Calculated properties

Within DFT (r2SCAN), Y<sub>5</sub>FeAu<sub>2</sub> (space group Pbam) is found to have a states at the Fermi level of 0.86 per eV per atom. ordered LaGa<sub>2.5</sub>Al<sub>1.5</sub> (space group Ibam) was studied in DFT (r2SCAN), where its states at the Fermi level equals 0.34 per eV per atom. YSc<sub>4</sub>Rh<sub>5</sub> (space group P4/mmm) was studied in DFT (r2SCAN), where its states at the Fermi level equals 0.33 per eV per atom. Sc6ON5 (space group C2/m) was studied in DFT (r2SCAN), where its states at the Fermi level equals 0.13 per eV per atom.